First-principles data

- Mo(110)-(2×1)-O (θ = 1/2, 3-fold hollow sites), surface Mo atom (bonded to O and 10 Mo, and to N of the adsorbate; 1.0 Å below the adsorbate-free surface's top heavy atom) beside intact adsorbed HNMe2, coverage 0.89 × 10¹⁴ cm⁻²: PBEsol ΔSCF on r2SCAN+rVV10 geometries (remark: its lab check passed, but had no case like this) binding energy E_b of the molybdenum 3d5/2 level with respect to the Fermi energy after calibration to one experimental line 228.12 eV, Mo 3d5/2 relative binding energy (substrate line set to zero) 0.23 eV